When cubic Co$_2$GaGe (space group Fm$\bar{3}$m, no. 225) (biaxial ε$_∥$ = +4.5%, (001) plane) is calculated with HSEsol, the average volume per atom is 12.1 Å³ per atom.
We ran PET-MAD-S 1.6 (machine-learned potential) on cubic Ti$_4$C (space group Pm$\bar{3}$m, no. 221) and found that its average volume per atom is 15.0 Å³ per atom.
We ran r2SCAN on rhombohedral K$_3$AuC$_4$N$_4$ (space group R3c, no. 161) and found that its average volume per atom is 20.1 Å³ per atom.
When hexagonal ordered Mg$_{0.5}$Zn$_{1.5}$Ag (space group P6/mmm, no. 191) is calculated with r²SCAN+SOC, the average volume per atom is 17.0 Å³ per atom.
We ran r2SCAN on cubic LiVCoAl (space group F$\bar{4}$3m, no. 216) (biaxial ε$_∥$ = +2.4%, (001) plane) and found that its average volume per atom is 12.1 Å³ per atom.
We ran r²SCAN+D3(BJ) on orthorhombic Pd$_3$Ag (space group Cmmm, no. 65) and found that its average volume per atom is 15.1 Å³ per atom.
We ran PET-OMat-S (machine-learned potential) on Ti3RuPt2Fe3Al3 (space group Imm2) and found that its average volume per atom is 13.5 Å³ per atom.
When Hg7S2Se3Te2 (space group R3m) is calculated with HSE06, the average volume per atom is 30.1 Å³ per atom.
We ran optB88-vdW on hexagonal Y$_3$CuAl$_3$Sn$_2$ (space group P$\bar{6}$2m, no. 189) and found that its average volume per atom is 22.0 Å³ per atom.
When cubic FeRhCoSi (space group F$\bar{4}$3m, no. 216) (+2% axial strain in the [001] direction) is calculated with rev-vdW-DF2, the average volume per atom is 11.9 Å³ per atom.
When DyYV2O8 (space group I-4m2) is calculated with SOGGA, the average volume per atom is 13.1 Å³ per atom.
We ran PET-OMat-S+D3(BJ) (machine-learned potential) on monoclinic ordered RhBiSe$_{0.5}$S$_{0.5}$ (space group P2$_1$, no. 4) and found that its average volume per atom is 20.1 Å³ per atom.